Calculated properties

We ran DFT (PBEsol) on cubic perovskite SrTiO<sub>3</sub> (+2.4% biaxial strain in the (111) plane, other dimensions held) and found that its E(ε) − E(0) is 17.93 meV/atom and its avg. in-plane stress (+ = tension) is 9.609 GPa.
When Ge1 O8 Pb3 (P2) (-1.5% biaxial strain in the (001) plane) is calculated with r2SCAN meta-GGA, the E(ε) − E(0) is 4.425 meV/atom and the avg. in-plane stress (+ = tension) is -3.602 GPa.
When Nb3 Ni4 (I4/mmm) (-0.75% biaxial strain in the (110) plane) is calculated with CHGNet 0.3.0 (machine-learned potential), the E(ε) − E(0) is 1.171 meV/atom and the avg. in-plane stress (+ = tension) is -1.796 GPa.
We ran PET-OMat-S (machine-learned potential) on Zr2Ta3NbN2 (P4mm) (+1.6% biaxial strain in the (001) plane, other dimensions held) and found that its E(ε) − E(0) is 9.584 meV/atom and its avg. in-plane stress (+ = tension) is 5.978 GPa.
We ran PET-MAD-S 1.6 (machine-learned potential) on C2 Ta1 V2 (R-3m) (+1.6% biaxial strain in the (11-20) plane) and found that its E(ε) − E(0) is 9.296 meV/atom and its avg. in-plane stress (+ = tension) is 8.137 GPa.
We ran r2SCAN meta-GGA on F1 Mg6 N1 Si2 (Fm-3m) (+0.8% biaxial strain in the (111) plane) and found that its E(ε) − E(0) is 0.964 meV/atom and its avg. in-plane stress (+ = tension) is 1.222 GPa.
When In1 N1 Ti2 (P6<sub>3</sub>/mmc) (+3% biaxial strain in the (0001) plane, other dimensions held) is calculated with PET-OMAD-S (machine-learned potential), the E(ε) − E(0) is 22.14 meV/atom and the avg. in-plane stress (+ = tension) is 7.870 GPa.
We ran PET-OMat-S (machine-learned potential) on Ti5Pd2NiSi8 (Pm) (-2% biaxial strain in the (001) plane) and found that its E(ε) − E(0) is 8.745 meV/atom and its avg. in-plane stress (+ = tension) is -4.883 GPa.
When Ge3 Pb1 S1 Se3 (Cm) (-2.25% uniaxial strain along [010], other dimensions held) is calculated with vdW-DF2, the E(ε) − E(0) is 3.190 meV/atom and the uniaxial stress σ (positive in tension) is -1.552 GPa.
When MoPt2Se5Te (Cm) (+1.5% uniaxial strain along [010]) is calculated with rev-vdW-DF2, the E(ε) − E(0) is 1.512 meV/atom and the uniaxial stress σ (positive in tension) is 1.454 GPa.
We ran DFT-LDA on NaCl-type GaN (+1.5% biaxial strain in the (110) plane, other dimensions held) and found that its E(ε) − E(0) is 7.406 meV/atom and its avg. in-plane stress (+ = tension) is 8.800 GPa.
We ran EAM (force field) on Co6 Fe1 Pt7 (C2/m) (+2% biaxial strain in the (001) plane) and found that its E(ε) − E(0) is 8.364 meV/atom and its avg. in-plane stress (+ = tension) is 5.100 GPa.
When Sr2AlNbO6 (P4/mmm) (+2% uniaxial strain along [001]) is calculated with r2SCAN meta-GGA, the E(ε) − E(0) is 3.195 meV/atom and the uniaxial stress σ (positive in tension) is 4.418 GPa.
When FrAgSnCl2F4 (C2) (+0.8% biaxial strain in the (001) plane) is calculated with PET-MAD-S 1.6 (machine-learned potential), the E(ε) − E(0) is 0.306 meV/atom and the avg. in-plane stress (+ = tension) is 0.235 GPa.
We ran DFT (PBEsol) on Pb4 Se3 Sn1 Te2 (I4mm) (+1% biaxial strain in the (001) plane) and found that its E(ε) − E(0) is 2.427 meV/atom and its avg. in-plane stress (+ = tension) is 1.286 GPa.
We ran DFT (PBEsol) on Ga1 In1 O6 W1 (P-31c) (-1.5% uniaxial strain along [0001]) and found that its E(ε) − E(0) is 1.344 meV/atom and its uniaxial stress σ (positive in tension) is -2.237 GPa.
When CuBi (Pmma) (-1% biaxial strain in the (001) plane) is calculated with rev-vdW-DF2, the E(ε) − E(0) is 2.284 meV/atom and the avg. in-plane stress (+ = tension) is -1.562 GPa.
We ran DFT (PBEsol) on Al3 Co1 Ir1 Ni1 Zr3 (P-6) (+3.6% biaxial strain in the (0001) plane) (remark: doubtful) and found that its E(ε) − E(0) is 16.26 meV/atom.
When Cu1 Ge2 Mn5 (Amm2) (-3% uniaxial strain along [010], other dimensions held) is calculated with MACE-MPA-0 (machine-learned potential), the E(ε) − E(0) is 6.156 meV/atom and the uniaxial stress σ (positive in tension) is -5.525 GPa.
When HfTiV2N4 (Pmm2) (-0.8% uniaxial strain along [001]) is calculated with PET-OMat-S (machine-learned potential), the E(ε) − E(0) is 0.697 meV/atom and the uniaxial stress σ (positive in tension) is -2.913 GPa.
We ran DFT (PBEsol) on alpha-B2O3 (P3121) (-1.5% uniaxial strain along [0001]) and found that its E(ε) − E(0) is 0.625 meV/atom and its uniaxial stress σ (positive in tension) is -0.852 GPa.
When Cd1 Hg2 Mg1 Se4 (P-1) (+2.4% biaxial strain in the (010) plane, other dimensions held) is calculated with PET-MAD-S 1.6 (machine-learned potential), the E(ε) − E(0) is 4.650 meV/atom and the avg. in-plane stress (+ = tension) is 1.058 GPa.
When Ag5 F2 O4 P1 (Amm2) (-3% uniaxial strain along [100]) is calculated with DFT (PBEsol), the E(ε) − E(0) is 2.967 meV/atom and the uniaxial stress σ (positive in tension) is -2.446 GPa.
We ran PET-OMat-S (machine-learned potential) on Cr5 Ir1 (P4/mmm) (-3% biaxial strain in the (100) plane) and found that its E(ε) − E(0) is 29.03 meV/atom and its avg. in-plane stress (+ = tension) is -12.93 GPa.
We ran SevenNet-l3i5 (machine-learned potential) on Co5 Zr1 (F-43m) (-1.2% uniaxial strain along [111]) and found that its E(ε) − E(0) is 1.021 meV/atom and its uniaxial stress σ (positive in tension) is -2.163 GPa.
When B2 IrAl (Pm-3m) (+1.5% uniaxial strain along [001], other dimensions held) is calculated with DFT (PBEsol), the E(ε) − E(0) is 3.353 meV/atom and the uniaxial stress σ (positive in tension) is 4.622 GPa.
We ran r2SCAN+D3(BJ) on Sb1 Se2 (C2/m) (+3% biaxial strain in the (001) plane, other dimensions held) and found that its E(ε) − E(0) is 8.984 meV/atom and its avg. in-plane stress (+ = tension) is 1.621 GPa.
We ran DFT (PBEsol) on Al7 Co2 Mn2 (C2/m) (+1% biaxial strain in the (001) plane) and found that its E(ε) − E(0) is 2.282 meV/atom and its avg. in-plane stress (+ = tension) is 2.712 GPa.
We ran PET-OMat-S (machine-learned potential) on Ge2 Ni4 Si2 Zr3 (Immm) (+1% biaxial strain in the (010) plane) and found that its E(ε) − E(0) is 2.683 meV/atom and its avg. in-plane stress (+ = tension) is 2.884 GPa.
We ran MACE-MPA-0+D3(BJ) (machine-learned potential) on Al4 Ga1 N8 Sc3 (Cm) (+1% biaxial strain in the (010) plane) and found that its E(ε) − E(0) is 1.978 meV/atom and its avg. in-plane stress (+ = tension) is 2.667 GPa.
When ordered Mg<sub>1.5</sub>Zn<sub>0.5</sub>Au (Cmmm) (-2% uniaxial strain along [010]) is calculated with SevenNet-l3i5 (machine-learned potential), the E(ε) − E(0) is 0.808 meV/atom and the uniaxial stress σ (positive in tension) is -0.739 GPa.
We ran SCAN+rVV10 on Hf1 O4 Si1 (F-43m) (+2.4% uniaxial strain along [110], other dimensions held) and found that its E(ε) − E(0) is 6.141 meV/atom and its uniaxial stress σ (positive in tension) is 3.713 GPa.